Task: estimate the ωB97M-V//ωB97X-D3(BJ) result for the gas-phase dissociation GaCl2(hmds)⁺ → GaCl2⁺ + hmds (hmds: bis(trimethylsilyl)amido) (remark: not checked against measurements).
Answer: D(0 K) 3.63 eV

Task: estimate the r2SCAN+rVV10 on r2SCAN geometries result for the recoil ejection of O from the surface of Ru(0001), with a quarter layer of O in hcp hollows (2×2) (velocity given to the outermost O atom at 50° from the outward normal, random unshadowed azimuth, O-Ru bonds to the surface: 3, 1.01 nm² cell, T = 0 K) (remark: the same calculation in r2SCAN missed its lab check on differences between elements' cohesive energies).
Answer: neutral O removal energy at frozen geometry 6.09 eV